Simulation summary

Within DFT-HSE06, vanadium incorporated on the Ge sublattice in Ge₄SeS₃ [P-1, triclinic] (alloy with ordered site occupancy, 2i crystallographic site with 3 adjacent sulfur atoms, 2.44 Å away on average) (remark: this charge state isn't settled) is found to have a distance from the V atom to its nearest neighbour, S (charge 0) of 2.47 Å, a displacement of the V atom from the lattice site (charge 0) of 0.73 Å, a distance from the V atom to its nearest neighbour, S (charge -1) of 2.46 Å and a displacement of the V atom from the lattice site (charge -1) of 0.79 Å.
Within DFT-HSE06, vanadium (V, which isn't a vacancy) on Hf's site in 1T-HfS2 [P-3m1] is found to have a distance from the V atom to its nearest neighbour, S (charge 0) of 2.29 Å, a displacement of the V atom from the lattice site (charge 0) of 0.11 Å, a distance from the V atom to its nearest neighbour, S (charge -1) of 2.47 Å, a displacement of the V atom from the lattice site (charge -1) of 0.00 Å, a distance from the V atom to its nearest neighbour, S (charge -2) of 2.54 Å and a displacement of the V atom from the lattice site (charge -2) of 0.00 Å.